## Zn2BeSTe2 [P63mc]
MACE-MPA-0 (machine-learned potential) results
E_form: -0.53 eV atom⁻¹

## ZnPt4 [I4/m]
MS-PBEl results
E_form: -0.22 eV atom⁻¹

## GeSnSTe [C2/m]
DFT-HSE06 results
E_form: -0.17 eV atom⁻¹

## In5AlP4Bi2 [P3m1]
DFT (LDA) results
E_form: -0.11 eV atom⁻¹

## Ga2InBAs4 [Pm]
DFT-PBEsol results
E_form: -0.03 eV atom⁻¹

## Cd3HgS2Se2 [R3m]
r2SCAN+rVV10 results
remark: doubtful: it includes the strain energy of another functional's geometry
E_form: -0.62 eV atom⁻¹

## SnZr3S8 [C2/m]
HSE06+D3(BJ) results
E_form: -1.52 eV atom⁻¹

## In2NiCu [P4/mmm]
PET-OMat-S (machine-learned potential) results
E_form: 0.02 eV atom⁻¹